Compound, Symmetry, Case, Theory, Remark, Result
a single Fe adatom on bare NiAl(110), -, -, r²SCAN+rVV10, this method missed its lab check on barriers, "hopping barrier along the easiest diffusion direction 0.466 eV; Ed (hopping, second easiest direction) 0.594 eV"
"dissociation of adsorbed SiHCl3 into adsorbed SiHCl2 and Cl on Mo-covered, Si-terminated tetragonal MoSi2(112) (19.4 Mo nm⁻²)", -, 1.24 nm² of surface per periodic cell, rev-vdW-DF2, not checked against measurements; an adsorbed state may be short-lived; it may split as it lands; the surface itself rearranges; the layer rearranges into a lower form than its reference; a pose with a barely broken bond is lower, "surface reaction energy ΔE, each adsorbate in its own cell -3.45 eV"
"p(2×2)-O/Ir(111) (0.25 ML, fcc hollow)", -, "Cl atom (bonded to Si, and to Ir of the surface) of intact adsorbed SiCl2, surface concentration Γ = 0.98 nm⁻²", PBEsol ΔSCF on r²SCAN+rVV10 geometries, not checked against measurements; a bond of the surface opens, Cl 2p3/2 binding energy shift relative to Cl bonded to Si in gas-phase SiCl2 (work function of the adsorbate-free surface added) -1.67 eV
"initially bare α-Al2O3(0001), after replacing 10.2 O per nm² by S", -, simulation cell with a 1.37 nm² cross-section parallel to the surface, rev-vdW-DF2//r²SCAN+rVV10, "a rebuilt layer, which a real surface needn't reach", ΔE_vac vs. the unmodified surface (referenced to the potential deep in the slab) 2.08 eV
Eu-doped antipolar orthorhombic Pbca HfO2 with 12.5% Eu on the cation sites and 3.12% charge-compensating O vacancies on the O sites, -, "fully relaxed Hf28Eu4O62 supercell, one special quasi-random structure", GGA-PBEsol, not checked against measurements, E − E_Pca2_1 -1.9 meV per formula unit
interstitial Si near the interface of Si4O5N2 on Si(001), -, "1.2 Å into the Si from interface 1, bonded to 1 N + 1 O + 1 Si at charge +2, bonded to 1 N + 3 Si at charge 0", HSE, one site in one model; a metastable level; this method missed its lab check, "vertical charge transition level above the Si VBM (charge +1 → 0) 0.40 eV; reorganization energy in the final charge state, q = +1 → 0 0.09 eV; vertical charge transition level above the Si VBM (charge 0 → +1) 0.21 eV; reorganization energy in the final charge state, q = 0 → +1 0.09 eV; offset ΔQ of the potential energy minima in the configuration coordinate diagram, +1/0 1.1 amu^½ Å"
amorphous Ga-Zn-O with Ga:Zn = 2:1, -, "Zn atom (with a share of the trapped electrons; neighbours O at 1.95, 1.98 and 2.06 Å; nearest metal Ga at 2.31 Å; 2.45 Å from the defect) at interstitial H (charge -1; as a hydroxyl; nearest metals Zn at 2.2 Å, Zn at 2.5 Å, Ga at 2.5 Å, Ga at 2.7 Å and Ga at 2.7 Å)", LAK on r²SCAN geometries, "such values missed their lab check; a learned potential made the glass; the structure isn't a minimum in HSE06; metals trap two of the electrons; includes a lasting rearrangement of the glass; the sign means little, as η is near 1", ⁶⁷Zn C_Q -20.5 MHz; asymmetry ηQ of the quadrupole coupling tensor 0.97
monoclinic hafnium dioxide, P21/c, "Mg_Hf-H_i pair, total spin moment of 1 μB in the 0 charge state and 0 μB in the -1 charge state", HSE, one charge is never the lowest (negative U), acceptor ionization energy (−/0) 0.72 eV; Ec − ε(−/0) 5.00 eV
bare (0001) surface of θ-TaN ending in an Ta layer, -, "ordered monolayer of the thiol C10H5F17S (R-SH → RS* + ½ H2, R = 1H,1H,2H,2H-perfluorodecyl), areal density 2.69 nm⁻², 1-molecule supercell", rev-vdW-DF2, not checked against measurements, Φ_bare 5.29 eV
zinc-blende GaAs, F-43m, "Be on Ga's site next to a vacancy of As, net spin 0 μB at charge 0 and 1 μB at charge -1, in a metastable form at charge 0", HSE, one charge is never the lowest (negative U); such energies were too low in their lab check, "Franck-Condon photoionization energy for electron release from charge -1 0.62 eV; Eem^vert (h⁺ capture, initial q = -1) 0.72 eV"
bare β-Si3N4(0001), -, "Xe atom (bonded to Si of the surface) of reacted XeF2 (split into Xe (on Si) and 2 × F (on Si)), coverage 0.67 per nm²", PBEsol ΔSCF on r²SCAN+rVV10 geometries, "not checked against measurements; the surface is metastable, as it has a lower form; other products may be lower; less sure, as electrons probably drifted into a level that the hole pulls down", Xe 3d5/2 CLS relative to Xe coordinated to 2 F in an isolated XeF2 molecule -3.38 eV
molybdenum mononitride, Pnma, "B_i, preferred site, B from B2H6 with H2 evolution", RPBE on rescaled r²SCAN geometries, "not checked against measurements; the defect's cell may have distorted, which slightly raises its energy", dissolution energy neglecting zero-point vibrations 3.27 eV; heat of solution with the ZPE correction calculated in r2SCAN 2.97 eV
CH3CH2I* → C2H5* + I* on EtCp-precovered Mo(110) (2.3 EtCp/nm²), -, 1.75 nm² of surface per periodic cell, RPBE//rev-vdW-DF2, "the barrier may be too high, as the path starts above the reactants' lowest state; the barrier may be too low, as DFT didn't follow the whole path; the reactant is unbound in this method, so this means little", reaction barrier measured from the adsorbed reactant 0.56 eV
silicon, -, "Au_Si-Mn_i pair, charge +1, spin 3/2, about C3v symmetry, nucleus: Mn with 9 Si at 2.51 to 2.77 Å and 1 Au at 2.57 Å, part of the defect and with the most spin", r²SCAN on HSE06 geometries, may be spin-contaminated; sensitive to the k-mesh, spin density integrated over the atom's Voronoi cell 3.734 electrons
4H-SiC, P63mc, "vacancy of Si next to interstitial F, 4H polytype, charge -1, Cs symmetry, atom: the defect's F, with 1 C as neighbours", r²SCAN, the ground state's spin is unsure, highest single-atom vibrational wavenumber with all other atoms frozen 618 1/cm; Einstein-oscillator wavenumber ν̃_E for one atom vibrating along its second-stiffest axis in an otherwise rigid lattice 227 1/cm; Einstein wavenumber along the softest principal axis (all other atoms fixed) 212 1/cm
[Co(C6H6O7)(H2O)3]+ in water, -, "octahedral, singlet, ligand bound by 1 alcohol OH and 2 carboxyl O, protonated at carboxyl O and coordinated alcohol O; ligand, in any protonation state: citrate", ωB97M-V/SMD//B3LYP-D4 with no outer waters, a species may have a lower form, Co–O(carboxyl) Wiberg bond index 0.46; Wiberg bond order from Co to the ligand's alcohol OH 0.37; smallest Wiberg bond order among the Co–OH2 bonds 0.29; max Wiberg BO for Co–aqua bonds 0.32
Cl on O's site in amorphous In-Ga-Zn oxide (In:Ga:Zn = 4:1:1), -, mean over sites, DD-PBE0, a learned potential made the glass; not checked against measurements; a lower hop is often missed; one hop doesn't show how mobile it is; the sites that gave a value needn't be typical, minimum hopping barrier Eb of Cl in charge state +1 1.05 eV
cubic yttrium(III) oxide, -, "F_O, spin magnetic moments of 1 and 0 μB in charge states 0 and -1, respectively, metastable in charge state -1", DD-r²SCAN, a lower electronic state was found; such values missed their lab check, "energy released on relaxing charge state 0 from the equilibrium geometry of charge state -1 to its own 0.95 eV; Huang–Rhys factor in charge state 0, starting from the geometry of charge state -1 23; effective mode energy in charge state 0, one-dimensional 0/-1 configuration coordinate 35 meV; energy released on relaxing charge state -1 from the equilibrium geometry of charge state 0 to its own 0.81 eV; Huang–Rhys factor in charge state -1, starting from the geometry of charge state 0 20; effective mode energy in charge state -1, one-dimensional 0/-1 configuration coordinate 33 meV"
parallel-plate capacitor of wurtzite-type Al0.67Sc0.33N(0001) with both Mo(110) plates grounded, -, "8 cation planes thick, ordered alloy with zigzag chains of the rarer cation, bcc Mo strained to fit the film, abrupt single-domain model, with 1 N removed and 1 O added for each outermost cation at its top interface, polarized away from the top interface", LDA on r²SCAN+rVV10 geometries, not checked against measurements, change in electron barrier height at the top interface relative to the stoichiometric interface -0.07 eV
Zr(CH3)Cp2Cl adsorbed on Al-terminated D023-ZrAl3(110), -, -, RPBE//rev-vdW-DF2, the same calculation in rev-vdW-DF2 missed its lab check, "formation energy taking Zr(s), CH4(g), HCl(g) and H2(g) as the reference states 10.45 eV"
amorphous Ga2O3, -, "O atom (neighbours Ga at 1.91 Å (which has 5 O), Ga at 1.96 Å (5 O), Ga at 1.99 Å (5 O); 2.78 Å from the defect) at interstitial H (charge -1; as H on metal; nearest metals Ga at 1.5 Å, Ga at 2.5 Å, Ga at 2.8 Å, Ga at 3.0 Å and Ga at 3.2 Å)", r²SCAN, such values missed their lab check; a learned potential made the glass; usually not the lowest form at this charge; includes a lasting rearrangement of the glass, ¹⁷O quadrupole coupling C_Q (eQV_zz/h) 3.87 MHz; asymmetry ηQ of the quadrupole coupling tensor 0.65
an O vacancy near the interface of ZrO2/SiO2 on Si(001), -, "1.7 Å into the amorphous SiO2 from interface 3, the second interface of SiO2 with ZrO2, at a site bonded to 2 Si, Fermi level at the VBM of Si, against O2 molecules", HSE, one site in one model; not checked against measurements, formation energy of the defect with charge q = +1 6.67 eV; formation energy of the defect with charge q = 0 5.78 eV
"loss of one H atom from adsorbed SiH4 to the Co/Si-terminated CoSi2(110) surface, leaving SiH3* and H*", -, -, harmonic transition-state theory on r²SCAN+rVV10//rev-vdW-DF2, "the same calculation in rev-vdW-DF2 missed its lab check on barriers; it probably has a faster way to split; no saddle, as the path falls straight to the products; a reactant or product has no intact minimum", "log10 kb (s⁻¹ per site, unit coverages) at 300 °C 2.6"
gas-phase abstraction Nb((CH3)3CN)(N(CH3)2)3 + CH3 → Nb((CH3)3CN)(CH3NCH2)(N(CH3)2)2 + CH4, -, -, PW6B95-D3(BJ)//ωB97X-D3(BJ), the same calculation in ωB97M-V missed its lab check on activation energies, activation enthalpy at 298 K relative to the separated reactants on the doublet surface 20.2 kJ/mol